Computed values

With r2SCAN, we obtain for N on O's site next to P on Ge's site in α-quartz GeO2 in P3121 (charge 0) (remark: such values missed their lab check) an O 1s core-electron binding energy shift ΔCEBE referenced to defect-free bulk (initial-state model, mean of 2 atoms at a distance of 2.0 Å from the defect centre) of 0.47 eV, an initial-state O 1s core-level binding energy shift relative to the pristine crystal for an atom 2.1 Å from the defect center of 0.49 eV, an initial-state Ge 2p core-level binding energy shift relative to the pristine crystal for an atom 2.3 Å from the defect center of -0.50 eV, an initial-state Ge 2p core-level binding energy shift relative to the pristine crystal for an atom 3.0 Å from the defect center of 0.29 eV, an initial-state O 1s core-level binding energy shift relative to the pristine crystal for an atom 3.0 Å from the defect center of -0.37 eV and an initial-state O 1s core-level binding-energy shift relative to the perfect crystal (single atom 3.3 Å from the defect center, lower value of the 2 inequivalent sites at that distance) of -0.14 eV. With harmonic transition-state theory on RPBE//rev-vdW-DF2, we obtain for N2H4* → NH2NH* + H* on Mo(110) already carrying 7.1 × 10¹⁴ CO/cm² (A = 1.12 nm²) (remark: any barrier to entering the layer is left out) a log₁₀ of the reaction probability per gas-surface collision at 300 °C, without blocking by the layer of -1.0. With HISS, we obtain for As on Al's site in α-Al2O3 in R-3c (net spin 0 μB at charge 0 and 1 μB at charge -1) (remark: this method missed its lab check) a (0/−) defect level above the top of the valence band of 6.57 eV and a (0/−) defect level below the bottom of the conduction band of 2.88 eV. With HSE06 (partly with r²SCAN force constants) + T-matrix and Boltzmann transport, we obtain for W on In's site in ZnInGaO4 in R3m (ordered model, charge +2, 1 unpaired electron, no free-carrier scattering, 1e20 defects/cm³, averaged over directions) (remark: the same calculation in r2SCAN missed its lab check on dopants that give free carriers; the defect's scattering is probably a little low; leaves out scattering by the defect's spin or reorientation; the change in the bonds probably reaches beyond the atoms calculated; the real, disordered material conducts heat much less well) a κL (300 K, defect IFC perturbation only) of 19.8 W/(m K). With r²SCAN on r²SCAN+rVV10 geometries, we obtain for γ-InSe in space group R3m with Br on 3.12% of its Se sites, N(Br) = 5.3×10²⁰ cm⁻³ (bulk layered host, neutral dopant superlattice, site next to 3 In on the +z side of its layer, pristine r2SCAN+rVV10 lattice constants, dopant site symmetry 3m, without spin-orbit coupling) (remark: the same calculation in HSE06 missed its lab check; another form is close in energy, and other methods may prefer it) a m*_opt ∥ c (undoped host, rigid bands, same n) of 0.324 m_e and a m*_opt ⊥ c (undoped host, rigid bands, same n) of 0.357 m_e. Calculations on the ligand transfer O* + NbCl5 → O-NbCl4* + Cl*, which hands Cl to a top Ga atom (originally bonded to 3 O) on adsorbate-free β-Ga2O3(010) (cell area 1.37 nm²) with r²SCAN+rVV10 (remark: the surface is metastable, as it has a lower form) yield a ZPE(TS) − ZPE(adsorbed state) of 0.00 eV, a zero-point contribution to the energy of the transition state above the separated reactants of 0.03 eV and a ZPE correction to E_ads before reaction of 0.03 eV. With rev-vdW-DF2, we obtain for the band of the torsion of OH bonded to Si (one mode per cell) at the reacting site after the step Ge-O-H* + Hf(NMe2)4 → Ge-O-Hf(NMe2)3* + HNMe2 (earlier: GeCl4 binds at O-H and loses Cl as HCl, then H2O replaces the grafted group's Cl with OH, releasing HCl (three times)) on α-cristobalite SiO2(101) surface with 4.9 single silanol groups per nm² (simulation cell of 1.6 nm²) (remark: such values missed their lab check in r2SCAN+rVV10; the product may have lower forms) an ω_harm of 835 cm^-1. With DD-r²SCAN, we obtain for palladium incorporated on the titanium sublattice (Pd_Ti) in rutile TiO2 in P42/mnm, #136 (M_tot = 0 μ_B at q = 0, M_tot = 1 μ_B at q = -1) (remark: depends on the cell's size; the host also self-traps holes; such values missed their lab check) a vertical optical emission energy, defect to valence band, charge -1 before capture of 0.91 eV and a vertical absorption energy for exciting a valence band electron to the defect at charge 0 of 2.77 eV. With r²SCAN ΔSCF on r²SCAN+rVV10 geometries, we obtain for a Cl atom (bonded to Ti of the surface; one of 2 alike) of reacted GaCl3 (split into ClGa (on Ti) and 2 × Cl (on Ti)) on bare, unpassivated (100) TiN (at a coverage of 0.86/nm²) (remark: its lab check passed, but had no case like this; other products may be lower) a Cl 2p3/2 core-level binding energy (CLBE, Fermi-level reference, aligned to one measured peak) of 198.47 eV. Calculations on an In atom (neighbours O at 2.11, 2.14, 2.18, 2.20, 2.29 and 2.36 Å; nearest metal Ga at 2.96 Å) in amorphous In-Ga-Zn oxide (In:Ga:Zn = 3:2:1) (defect-free, quenched sample 5) with r²SCAN ΔSCF (remark: not checked against measurements; a learned potential made the glass) yield an In 3d chemical shift in binding energy, referenced to the average of all In sites in the defect-free film of 0.07 eV. Calculations on the reaction SiCl3OH* → SiCl3* + OH* on Si-terminated tetragonal WSi2(112) precovered with 12.9 O per nm² (1.24 nm² cell) with harmonic transition-state theory on RPBE//rev-vdW-DF2 (remark: the surface itself rearranges; it may split as it lands; may include a further rebuilding of the surface; only an estimate, as no saddle converged) yield a base-10 logarithm of the forward reaction rate constant in s⁻¹ at 200 °C of -5.6, a base-10 logarithm of the forward reaction rate constant in s⁻¹ at 300 °C of -2.2 and a base-10 logarithm of the forward reaction rate constant in s⁻¹ at 400 °C of 0.2. With r²SCAN+rVV10, we obtain for polar orthorhombic (Pca21) ZrO2 with Tb on 12.5% of the cation sites and compensating vacancies on 3.12% of the O sites (no applied stress, random alloy modelled by one Zr28Tb4O62 SQS, single-domain, axis convention: 1 the longest axis, 3 parallel to P on the fluorite-referenced branch) (remark: not checked against measurements; a more distorted form of the stress-free polar phase is lower) a d33 piezoelectric coefficient of -2.3 pm/V, a d31 piezoelectric coefficient of 1.6 pm/V, a d32 piezoelectric coefficient of -3.2 pm/V, a d15 piezoelectric coefficient of 0.6 pm/V, a d24 piezoelectric coefficient of 11.9 pm/V and a d33,f piezo coefficient of a clamped thin film (c-axis direction) of -2.95 pm/V.